Simulation summary

Compound, Symmetry, Case, Functional, Remark, Result
SrSnNb2O8, C2/m, -, GGA-PBEsol, -, B_0 47 GPa
TiCoIrAl, Pmmm, -, GGA-PBEsol, -, lowest q = 0 optical phonon frequency ν_opt (minus sign if imaginary) 139.0 cm-1
NbPd2Zn, I4/mmm, -, MACE-MPA-0 (machine-learned potential), -, formation energy from the elements -0.35 eV per atom
Ta2CrIr, P4/mmm, at 4 GPa, GGA-PBEsol, without LO-TO splitting, ω_max(Γ) 278 cm-1
Mo2WRuCN, C2, -, DFT-LDA, -, density of electronic states g(E) within roughly 0.4 eV on either side of the Fermi level 0.661 states/eV per atom
TaTiSi2As2, P4mm, -, HSE, -, formation energy from the elements -0.67 eV per atom
Sr4Zr3PbO12, Im-3m, -, r²SCAN, without LO-TO splitting, ω_max(Γ) 817 cm-1
ZnCd3Te4, R3m, -, GGA-PBEsol, doubtful, average high-frequency dielectric constant 9.156; n_∞ (orientational average) 3.026